Computed values

ωB97M-V//r²SCAN+rVV10 run on unmodified anatase TiO₂(101), reaction Ti(acnac)* + Hacnac(g) → Ti(acnac)2* + H* (on O) (acnac = 4-iminopent-2-en-2-olate) at a top Ti atom (originally bonded to 5 O), 1.55 nm² supercell (remark: not checked against measurements; a state may be metastable; crowded by its periodic images; the last uptake includes an O atom's return to its site) finished: ΔE_rxn for the ligand-uptake step = -0.43 eV
r²SCAN+rVV10 run on fluorinated monoclinic ZrO2(-111), with 18.0 F per nm², reaction Zr(C2H5)2* + F* + C2H6(g) → Zr(C2H5)3* + HF(g) at a top Zr atom (originally bonded to 6 F; already out on the surface, 6.4 Å from its lattice site), in a rebuilt form of the surface, 1.33 nm² cell (remark: not checked against measurements; the last uptake includes an O atom's return to its site; the surface has many rebuilt forms, and lower ones may exist; the surface is metastable, as it has a lower form) finished: ΔE_rxn for the ligand-uptake step = 2.61 eV
r²SCAN+rVV10 run on GeO₂ (rutile, P4₂/mnm, clean (110) surface), reaction Ge(hfac)3* + Hhfac(g) → Ge(hfac)4* + H* (on O) at a top Ge atom (originally bonded to 5 O), 1.43 nm² supercell (remark: not checked against measurements; a state may be metastable; crowded by its periodic images; sensitive to the slab's thickness) finished: ΔE_rxn for the ligand-uptake step = -0.27 eV
RPBE//r²SCAN+rVV10 run on (111) SrF₂ surface, reaction Sr* + F* + Hdmae(g) → Sr(dmae)* + HF(g) (dmae = 2-dimethylaminoethoxide) at a top Sr atom (originally bonded to 7 F), 1.29 nm² supercell (remark: not checked against measurements) finished: ΔE_rxn for the ligand-uptake step = 1.03 eV
HSE06-D3(BJ)//r²SCAN+rVV10 run on ScF3(100) at its fivefold site, reaction Sc* + F* + Hacnac(g) → Sc(acnac)* + HF(g) (acnac = 4-iminopent-2-en-2-olate) at a top Sc atom (originally bonded to 5 F), 1.62 nm² cell (remark: not checked against measurements; includes a rearrangement of the surface) finished: ΔE_rxn for the ligand-uptake step = -0.44 eV
RPBE//r²SCAN+rVV10 run on α-PdCl₂, (110) surface, reaction Pd* + DME(g) → Pd(DME)* (DME = 1,2-dimethoxyethane) at a top Pd atom (originally bonded to 4 Cl), 1.55 nm² supercell (remark: not checked against measurements; a state may be metastable) finished: ΔE_rxn for the ligand-uptake step = 1.17 eV
HSE06-D3(BJ)//r²SCAN+rVV10 run on fluorinated rutile SnO₂(110) surface with F coverage of 9.3 nm⁻², reaction Sn(acnac)2* + F* + Hacnac(g) → Sn(acnac)3* + HF(g) (acnac = 4-iminopent-2-en-2-olate) at a top Sn atom (originally bonded to 5 O and 1 F), 1.29 nm² supercell (remark: not checked against measurements; a state may be metastable; crowded by its periodic images; sensitive to the slab's thickness) finished: ΔE_rxn for the ligand-uptake step = 0.61 eV
RPBE//r²SCAN+rVV10 run on non-crystalline HfOF₂, reaction Hf* + F* + SiH4(g) → HfH* + SiH3F(g) at a top Hf atom (originally bonded to 6 F), 1.39 nm² supercell (remark: not checked against measurements; one site of one small amorphous model) finished: ΔE_rxn for the ligand-uptake step = 0.92 eV
RPBE//r²SCAN+rVV10 run on sixfold-coordinated site on the α-AlF₃ (011̄2) surface, reaction Al(CH3)* + F* + CH4(g) → Al(CH3)2* + HF(g) at a top Al atom (originally bonded to 6 F), 1.92 nm² supercell (remark: not checked against measurements) finished: ΔE_rxn for the ligand-uptake step = 2.85 eV
HSE06-D3(BJ)//r²SCAN+rVV10 run on β-PbF₂ (111) facet, reaction Pb(CH3)* + F* + Al(CH3)3(g) → Pb(CH3)2* + AlF(CH3)2(g) at a top Pb atom (originally bonded to 7 F), 1.35 nm² supercell (remark: not checked against measurements; may include a rearrangement of the surface) finished: ΔE_rxn for the ligand-uptake step = -0.16 eV
r²SCAN+rVV10 run on (100) LiF surface, reaction Li* + F* + NH3(g) → Li(NH2)* + HF(g) at a top Li atom (originally bonded to 5 F), 1.18 nm² supercell (remark: not checked against measurements) finished: ΔE_rxn for the ligand-uptake step = 2.32 eV
ωB97M-V//r²SCAN+rVV10 run on (0001) LaF₃ surface, reaction La* + F* + CF3COOH(g) → La(CF3COO)* + HF(g) at a top La atom (originally bonded to 9 F), 1.33 nm² supercell (remark: not checked against measurements) finished: ΔE_rxn for the ligand-uptake step = -0.33 eV
ωB97M-V//r²SCAN+rVV10 run on (111) BaF₂ surface, reaction BaI* + F* + SiI4(g) → BaI2* + SiFI3(g) at a top Ba atom (originally bonded to 7 F), 1.48 nm² supercell (remark: not checked against measurements; a state may be metastable) finished: ΔE_rxn for the ligand-uptake step = -0.81 eV
r²SCAN+rVV10 run on six-coordinated surface site of GaF₃(011̄2), reaction Ga* + F* + C2H6(g) → Ga(C2H5)* + HF(g) at a top Ga atom (originally bonded to 6 F), 2.01 nm² supercell (remark: not checked against measurements; a state may be metastable) finished: ΔE_rxn for the ligand-uptake step = 0.77 eV
RPBE//r²SCAN+rVV10 run on CuCl2(001), reaction Cu* + Cl* + H(Me2amd)(g) → Cu(Me2amd)* + HCl(g) (Me2amd = N,N'-dimethylacetamidinate) at a top Cu atom (originally bonded to 4 Cl), 1.67 nm² cell (remark: not checked against measurements; a ligand is more a radical than an anion; a lower magnetic state may exist; its electronic state is in doubt) finished: ΔE_rxn for the ligand-uptake step = 1.69 eV
r²SCAN+rVV10 run on amorphous ZrF4, reaction Zr(NMe2)2* + F* + Ga(NMe2)3(g) → Zr(NMe2)3* + GaF(NMe2)2(g) at a top Zr atom (originally bonded to 6 F), 1.39 nm² cell (remark: not checked against measurements; a state may be metastable; one site of one small amorphous model) finished: ΔE_rxn for the ligand-uptake step = 0.57 eV